Relaxed structures from a DFT study of the aqueous cleavage of the Si-Ge bond of SiH(GeH3)2-GeH3 (a cluster model of SiGe) by NH2O⁻; 3 further explicit waters

They can include metastable forms and fragments. Learned potentials proposed many of the starting structures.

The reactants' complex (3 Ge, 18 H, 1 N, 4 O and 1 Si atoms, charge -1, singlet), relaxed in B3LYP-D4 in a continuum of water:
27
pbc="F F F"
Ge -0.04 2.876 0.105
Si -1.874 1.341 0.065
Ge -1.808 -0.094 -1.851
Ge -2.019 0.043 2.07
O 1.468 -0.681 0.311
N 1.221 -2.079 0.458
O 1.689 -2.964 -2.084
O 2.052 -0.1 -2.12
O 1.803 0.463 2.588
H 0.058 3.564 1.484
H -0.27 3.976 -0.956
H 1.309 2.202 -0.196
H -3.113 2.168 -0.023
H -0.996 0.545 -3
H -1.165 -1.45 -1.507
H -3.236 -0.362 -2.375
H -1.396 0.795 3.267
H -3.495 -0.259 2.415
H -1.287 -1.306 1.925
H 0.273 -2.187 0.84
H 1.842 -2.429 1.197
H 1.486 -2.766 -1.115
H 1.867 -2.064 -2.421
H 1.268 0.324 -2.498
H 1.795 -0.322 -1.147
H 1.636 0.012 1.68
H 0.932 0.755 2.89

The products' complex (3 Ge, 18 H, 1 N, 4 O and 1 Si atoms, charge -1, singlet), relaxed in B3LYP-D4 in a continuum of water:
27
pbc="F F F"
Ge 0.879 1.33 -2.526
Si 1.746 0.171 -0.259
Ge 0.824 2.064 0.901
Ge -2.824 -0.346 -1.472
O 2.492 -0.597 1.145
N 1.613 -0.973 2.212
O 0.825 -1.212 -0.625
O -1.125 -0.576 2.561
O -0.992 -2.799 0.804
H 1.829 2.499 -2.996
H 0.832 0.466 -3.849
H -0.52 2.051 -2.633
H 3.106 0.33 -0.852
H 1.177 2.206 2.409
H -0.721 2.136 0.817
H 1.331 3.365 0.222
H -3.545 0.717 -2.321
H -3.834 -1.426 -1.044
H -1.713 -0.994 -2.316
H 1.606 -1.998 2.22
H -0.14 -0.591 2.393
H -2.215 0.315 -0.228
H 0.256 -1.108 -1.402
H -1.464 0.128 1.986
H -1.229 -2.135 1.485
H -0.296 -2.326 0.298
H 2.102 -0.698 3.07

An intermediate (3 Ge, 18 H, 1 N, 4 O and 1 Si atoms, charge -1, singlet), relaxed in B3LYP-D4 in a continuum of water:
27
pbc="F F F"
Ge 1.17 -3.542 0.26
Si 0.183 -1.167 0.191
Ge 0.992 -0.889 -2.053
Ge 1.646 -0.501 1.972
O -0.66 0.509 0.05
N -1.559 0.871 1.096
O -2.856 3.142 0.209
O -2.075 1.563 -2.084
O 0.948 2.683 -0.26
H 2.726 -3.743 0.236
H 0.763 -4.355 1.541
H 0.713 -4.515 -0.886
H -1.138 -1.772 0.56
H 2.488 -1.286 -2.106
H 0.881 0.522 -2.684
H 0.263 -1.858 -3.018
H 1.618 -1.481 3.172
H 1.374 0.913 2.553
H 3.108 -0.492 1.463
H -1.011 0.953 1.961
H -2.192 0.074 1.239
H -2.383 2.351 0.606
H -2.229 3.875 0.294
H -2.488 2.243 -1.517
H -1.509 1.081 -1.437
H 0.852 2.941 -1.188
H 0.375 1.88 -0.17

An intermediate (3 Ge, 18 H, 1 N, 4 O and 1 Si atoms, charge -1, singlet), relaxed in B3LYP-D4 in a continuum of water:
27
pbc="F F F"
Ge 0.927 1.653 -0.828
Si 1.566 -0.434 0.141
Ge -0.081 -1.928 1.016
Ge 0.575 -1.547 -2.643
O 2.527 0.01 1.508
N 1.781 0.722 2.508
O -2.516 -0.352 -1.542
O -1.029 1.229 2.779
O -2.794 1.372 0.6
H 1.729 1.895 -2.128
H 1.28 2.828 0.126
H -0.565 1.786 -1.173
H 2.644 -1.122 -0.61
H 0.082 -2.065 2.554
H 0.098 -3.347 0.43
H -1.533 -1.493 0.756
H 1.707 -0.954 -3.595
H -0.489 -1.824 -3.804
H 1.156 -3.03 -2.588
H 1.973 0.228 3.384
H 2.244 1.632 2.594
H -2.728 0.093 -2.377
H -1.579 -0.628 -1.648
H -1.547 1.226 1.946
H -0.096 1.023 2.534
H -2.662 2.259 0.231
H -2.67 0.767 -0.171

An intermediate (3 Ge, 18 H, 1 N, 4 O and 1 Si atoms, charge -1, singlet), relaxed in B3LYP-D4 in a continuum of water:
27
pbc="F F F"
Ge -0.982 2.534 1.4
Si 0.646 0.934 0.68
Ge 2.166 3.011 -0.029
Ge 0.626 0.307 -1.629
O 1.226 -2.69 0.476
N 0.546 -3.491 -0.491
O -0.286 -0.571 1.17
O -2.768 -0.659 0.085
O -2.266 -3.318 -0.706
H -1.573 3.275 0.175
H -2.188 1.946 2.182
H -0.366 3.63 2.306
H 1.792 0.62 1.582
H 1.631 4.217 -0.895
H 3.493 2.679 -0.817
H 2.77 3.798 1.199
H 0.183 1.514 -2.493
H 2.05 -0.066 -2.114
H -0.292 -0.881 -2.015
H 1.013 -3.318 -1.388
H 0.594 -1.96 0.718
H -2.735 -0.07 -0.683
H -0.408 -0.649 2.131
H -1.862 -0.595 0.489
H -2.506 -2.396 -0.47
H -1.276 -3.343 -0.619
H 0.771 -4.458 -0.243

A reactant or product on its own (2 Ge, 9 H, 1 N, 1 O and 1 Si atoms, singlet), relaxed in B3LYP-D4 in a continuum of water:
14
pbc="F F F"
N -1.815 0.878 -0.801
O -1.53 0.819 0.617
Si -0.038 0.075 0.883
Ge 1.743 1.328 -0.113
Ge -0.053 -2.192 0.112
H -2.726 0.419 -0.898
H -1.984 1.872 -0.987
H 0.073 0.113 2.365
H 3.097 0.832 0.437
H 1.613 2.833 0.208
H 1.763 1.161 -1.646
H 0.006 -2.265 -1.427
H -1.324 -2.933 0.581
H 1.176 -2.94 0.671
